compound & symmetry & method & electron complexity factor (G0W0) & me* (G0W0, lightest direction) [m_e] & G0W0 electron effective mass along the heaviest direction [m_e] & assured Fermi surface complexity factor for electrons from G0W0 & assured G0W0 electron DOS effective mass [m_e] \\
\hline
fergusonite lutetium niobate & C2/c & G0W0@r²SCAN & 2.9 & 1.23 & 6.02 & 1.5 & 2.52 \\
Sc2TiO5 & Cmc2_1 & G0W0@r²SCAN & 3 & 1.33 & 26.36 & 3 & 5.88 \\
Pb3TiO5 & P2_1 & G0W0@r²SCAN & 1.8 & 1.06 & 1.86 & 1.8 & 1.89 \\
orthorhombic bismuth tantalate & - & G0W0@r²SCAN & 2.3 & 1.09 & 4.00 & 2.3 & 2.54 \\
AgInGeSe4 & I-4 & G0W0@r²SCAN & 0.9 & 0.17 & 0.18 & 0.9 & 0.16 \\
Zn5SeS4 & I-4m2 & G0W0@r²SCAN & 1 & 0.19 & 0.19 & 1 & 0.19 \\
NbO(AsO4) & P4/n & G0W0@r²SCAN & 1.6 & 0.64 & 6.04 & 1.6 & 1.27 \\
BaSrZr2O6 & Cmmm & G0W0@r²SCAN & 1.4 & 0.37 & 1.75 & 1.4 & 0.67 \\
TiSnO4 & Cmmm & G0W0@r²SCAN & 0.9 & 0.64 & 0.83 & 0.9 & 0.72 \\